Calculated properties

crystal, space group, case, method, remark, result, lab value
Ge₂Sb₂Te₅ (GST), P3m1, -, r2SCAN+D4, -, density 6.19 g/cm³; energy above competing phases 22 meV/atom, Ge2Sb2Te5 (phase not stated): density = 6.15 g/cm³ (approximate)
Sc3AuBe3Si2, Cmcm, -, r2SCAN, -, net magnetic moment 0.00 μB/atom, -
RaHBr, P6̄m2, -, r2SCAN, -, volume 28.9 Å³/atom, -
Rb2PbGeBr6, Pc, -, r2SCAN, -, formation energy -1.31 eV/atom, -
Rb₂Bi₂Al₂O₇, P3̄m1, -, r2SCAN, -, density 5.17 g/cm³; energy above competing phases -4 meV/atom; cohesive energy 4.76 eV/atom, -
Li2CaPb, Fm-3m, -, r2SCAN+rVV10, -, net magnetic moment 0.00 μB/atom, -
LuScIr, Pnma, -, r2SCAN, -, "spin polarisation of the current, negative for the minority spin 0.0 %; lowest plasma frequency of any direction 2.07 eV; highest plasma frequency of any direction 2.30 eV; resistivity times mean free path 23.2 10⁻¹⁶ Ω m²; resistivity times mean free path, along the best axis 21.5 10⁻¹⁶ Ω m²; resistivity times mean free path, along the worst axis 25.8 10⁻¹⁶ Ω m²", -
johachidolite CaAlB₃O₇, -, -, r2SCAN, -, density 3.45 g/cm³; energy above competing phases -5 meV/atom; cohesive energy 6.63 eV/atom, density = 3.37 g/cm³ (johachidolite)
BaPdAs, P6₃/mmc, -, PBEsol, -, phonon-limited resistivity at 300 K 40.6 μΩ cm, -
wurtzite ammonium fluoride, -, -, optB86b-vdW, -, calculated least direct gap 6.10 eV, -
ZrTaTe6, P-1, -, r2SCAN+rVV10, -, volume 28.3 Å³/atom, -
Tm₂NiPd₃Pb₂, Pn3̄m, -, PBEsol, -, density 12.71 g/cm³; states at Fermi level 0.50 per eV per atom, -
Sr₂Ti₃O₈, Cmm2, -, r2SCAN, -, formation energy -3.39 eV/atom, -
YZnPS, P3m1, -, r2SCAN, -, volume 21.5 Å³/atom, -
Ba₂Pb₂Al₂O₇, P3̄m1, -, "a calculation of effective masses (r2SCAN on HSE06's structure, without spin-orbit coupling)", -, mean hole mass 3.07 mₑ; density-of-states mass of the electrons 0.89 mₑ; electron mass in the lightest direction 0.46 mₑ; electron mass in the heaviest direction 0.89 mₑ; electrons' distance to the next band at their edge 1.94 eV; density-of-states mass of the holes 6.81 mₑ, -
ZnInAsTe, R3m, -, r2SCAN+rVV10, -, net magnetic moment 0.00 μB/atom, -
HfTiO4, I-4m2, -, GW (G₀W₀@r2SCAN), -, calculated band gap 3.97 eV, "HfTiO4 (orthorhombic, Pbcn): optical gap = 3.42 eV (film, as deposited, indirect allowed transition, XPS Hf:Ti 0.48:0.52, optical absorption)"
K₂TeO₃ (potassium tellurite), P3̄, temperature: 250, r2SCAN, -, lattice thermal conductivity in its best direction at 250 K by the Boltzmann equation in r2SCAN 1.08 W/(m K); mean lattice thermal conductivity with one isotope of each element at 250 K by the Boltzmann equation in r2SCAN 1.01 W/(m K); share of the heat-carrying phonons' scattering that is by four-phonon collisions at 250 K by the Boltzmann equation in r2SCAN 27 %; free path beyond which half of the heat is carried at 250 K by the Boltzmann equation in r2SCAN 9.5 nm; lattice thermal conductivity along a at 250 K by the Boltzmann equation in r2SCAN 1.08 W/(m K); lattice thermal conductivity along b at 250 K by the Boltzmann equation in r2SCAN 1.08 W/(m K), -
Ba₃SnS₄, R3m, -, "r2SCAN, of the electrons alone, at long wavelengths", -, refractive index 2.291; birefringence 0.022, -
SnF₃, Fm3̄m, -, r2SCAN+rVV10, -, density 3.58 g/cm³; energy above competing phases 64 meV/atom; cohesive energy 4.11 eV/atom, -
LiCaScN2, P3m1, -, r2SCAN+rVV10, -, "largest coupling of a longitudinal thickness vibration 3.6 %; largest longitudinal piezoelectric strain coefficient 8.6 pC/N; largest longitudinal piezoelectric stress coefficient 0.87 C/m²; largest transverse coefficient e31,f of a clamped film 0.77 C/m²; largest longitudinal piezoelectric voltage coefficient 68.4 mV m/N; largest harvesting figure e31,f²/ε 4.8 GPa", -
SiSbH, Cmc2₁, -, HSE06+D3, -, net magnetic moment 0.00 μB/atom, -
NaSnSbTe₃, P3m1, -, r2SCAN+rVV10, without LO-TO splitting, highest zone-center phonon frequency 165 cm-1, -
GaHF₂, I4mm, -, HSE06+D3, -, formation energy -1.73 eV/atom, -